Calculated properties

Sr3Ga2O6 (I4/mmm, tetragonal); HSE06; computed E_gap: 2.80 eV
HfZrCo2B6 (C2/m, monoclinic), fixed HfTiCo2B6 cell; HSE06; computed E_gap: 0.00 eV
Li2SrNb2O7 (I4/mmm, tetragonal); TASK; computed E_gap: 2.49 eV
NpNi2Pb2 (I4/mmm); HSE06; computed E_gap: 0.00 eV
Cs2CuAuC4 (P4/mmm, tetragonal); BEEF-vdW; computed E_gap: 2.01 eV
C20H13Br2As (P-1, triclinic); HSE06+D3; computed E_gap: 3.97 eV
VCrB2 (Amm2); PBEsol; computed E_gap: 0.00 eV
Ni2InBi3 (Amm2, orthorhombic); PBEsol; computed E_gap: 0.00 eV